DFT results

With PET-OMat-S+D3(BJ) (machine-learned potential), we obtain for Al3As2Sb (space group P31m) an arithmetic mean of the Voigt and Reuss shear moduli of 34.90 GPa, a modulus of elasticity (Hill average) of 89.01 GPa, a stiffness matrix element C11 of 117.0 GPa, a stiffness matrix element C12 of 47.53 GPa, a stiffness matrix element C13 of 32.21 GPa and a stiffness matrix element C33 of 136.2 GPa.

With vdW-DF3-opt1, we obtain for ZnSn2O3 (space group P2_1/m) an average volume per atom of 17.4 Å³ per atom.

Calculations on Ru3Ge (space group P63/mmc) with MACE-MPA-0 (machine-learned potential) yield a heat of formation of 0.05 eV atom⁻¹.

With HSE06, we obtain for Zr4AlIn (space group Cm) (remark: doubtful: it includes the strain energy of another functional's geometry) a heat of formation of -0.36 eV atom⁻¹.

Calculations on Ga3In3AsN5 (space group Pm) with PET-MAD-S 1.6 (machine-learned potential) yield a lowest Γ-point phonon frequency excluding acoustic modes (imaginary reported as negative) of 32.38 cm-1.

With SOGGA, we obtain for MgCdSe2 (space group Amm2) (-0.5% biaxial strain in the (100) plane) a calculated bandgap energy of 1.41 eV.

Calculations on NbTiSe4 (space group C2/m) with LDA (remark: doubtful: the average over energy may be far from the value at the Fermi level itself, and can even change the other way) yield a density of states within about 0.4 eV of the Fermi energy of 0.481 states/eV per atom.

With LDA, we obtain for Y3MnAl3SiGe (space group P-6) (spins ferromagnetic) a net magnetization of 0.17 Bohr magnetons per atom.

With WC, we obtain for MnNiGa4 (space group P4/mmm) a net magnetization of 0.39 Bohr magnetons per atom.

Calculations on Tl2PtNaF6 (space group I4/mmm) with PBEsol yield an average volume per atom of 15.9 Å³ per atom.

With SevenNet-l3i5 (machine-learned potential), we obtain for PdSrBr6 (space group R-3) an average volume per atom of 31.5 Å³ per atom.

With B3LYP, we obtain for BaHfAsPO8 (space group Cm) (+2.4% biaxial strain in the (100) plane, other dimensions held) a calculated smallest direct gap of 6.595 eV.

Calculations on Pt4V (space group C2/m) with rMS-RPBEl (remark: doubtful: it includes the strain energy of another functional's geometry) yield a heat of formation of -0.42 eV atom⁻¹.

Calculations on TiTa3C2Ge2 (space group P3m1) with PBEsol yield a bulk modulus B of 207 GPa.

With vdW-DF-cx, we obtain for NiRuMoW (space group Pmm2) (remark: doubtful: it includes the strain energy of another functional's geometry) a heat of formation of 0.04 eV atom⁻¹.

With SevenNet-l3i5 (machine-learned potential), we obtain for RhMn (space group Pm-3m) a bulk modulus B of 189 GPa.